- antimony telluride (Sb₂Te₃) (P2₁/m, no. 11): r²SCAN calculated energy band gap 0.27 eV; vs observed: Sb2Te3 (phase not stated): band gap 0.3 eV (thermal gap, slowly crystallized samples; zero gap also reported)
- Co2Ni2GePb (P4mm): AM05 net magnetic moment μ 0.20 μB/atom
- ordered Sn₀.₄Si₀.₄Ge₀.₂ (R3m, no. 160), under uniaxial strain of -0.8% in the [0001] direction: OFR2 near-Fermi-level density of states (DOS, window half-width ≈ 0.2 eV) 0.030 states/eV per atom
- YRhH₆ (R3̄m, no. 166): r²SCAN average electron effective mass 0.54 m0
- ordered Cs₀.₅KRb₀.₅AuP (Pm, no. 6): GGA-PBEsol mean atomic volume 29.8 Å^3/atom
- RhNiIn₂ (Fm3̄m, no. 225): GGA-PBEsol softest optical mode frequency at q = 0 (negative if unstable) 110.3 cm⁻¹
- SnGe12Si3 (P3m1), +1.5% biaxial strain in the (0001) plane: r²SCAN strain energy 5.545 meV per atom, average in-plane stress (tensile positive) 2.532 GPa
- NiAs-type beryllium selenide: r²SCAN+rVV10 mean atomic volume 14.7 Å^3/atom
- Na₂PbSnCl₆ (R3, no. 146): DFT-LDA calculated energy band gap 3.12 eV
- Sc₈LiMg₃ (Cm, no. 8): SevenNet-l3i5 (machine-learned potential) VRH shear modulus G 19.47 GPa, VRH Young's modulus 51.51 GPa, highest Γ-point phonon frequency of the simulation cell 275.4 cm⁻¹, enthalpy of mixing ΔH_mix from the Cmcm end members Sc₂Mg and Sc₂Li -0.905 meV per atom, νH 0.323, vL (polycrystal) 5.394 km s⁻¹
- ordered Si₀.₅Ge₀.₅ (P3m1, no. 156), P = 4.5 GPa: Tersoff (force field) mean atomic volume 20.3 Å^3/atom
- BaMg2AgAu (I4mm): SOGGA near-Fermi-level density of states (DOS, window half-width ≈ 0.2 eV) 0.503 states/eV per atom
- rocksalt barium selenide (Fm3̄m, no. 225): r²SCAN+SOC calculated energy band gap 2.19 eV; vs observed: band gap 3.42 eV (NaCl structure, 2 K, indirect, X-Gamma)
- Cd2PbHgSTe3 (Pm): rSCAN heat of formation -0.42 eV per atom
- ordered Hf₀.₅Ti₀.₅Ga (P4/mmm, no. 123): GGA-PBEsol resistivity–mean free path product in the basal plane 8.314 10⁻¹⁶ Ω m², ρλ along the c-axis 12.10 10⁻¹⁶ Ω m²
- ScIn2AlN4 (R-3m): GGA-PBEsol heat of formation -0.69 eV per atom
- Hf₂RuPd (P4/mmm, no. 123): PET-OMat-S (machine-learned potential) bulk modulus 165 GPa
- aluminum monoxycarbide (Al₂CO) (I4̄2d, no. 122): AFQMC cohesion energy 5.793 eV per atom
- BaSrLaNbO₆ (Cm, no. 8): r²SCAN+D3(BJ)-ATM (remark: doubtful) reciprocal of the direction-averaged inverse hole effective mass 3.234 m0
- Ag₂In (Cmcm, no. 63), (001) biaxial strain, ε∥ = +1.5%, ε⊥ = 0: r²SCAN (remark: doubtful: the k-mesh, or the interpolation on it, may be too coarse; without LO-TO splitting) highest optical phonon frequency at Γ 151 cm⁻¹
- ordered Rb₀.₅K₀.₅TlBrCl (P2/m, no. 10): r²SCAN+SOC mean atomic volume 35.9 Å^3/atom
- RbNaPtF6 (P312): GGA-PBEsol (remark: doubtful) average electron effective mass 6.27 m0
- D022 VNi₃: r²SCAN+SOC calculated energy band gap 0.00 eV
- Ti₂InP (P6₃/mmc, no. 194): MACE-MPA-0 (machine-learned potential) softest optical mode frequency at q = 0 (negative if unstable) 65.12 cm⁻¹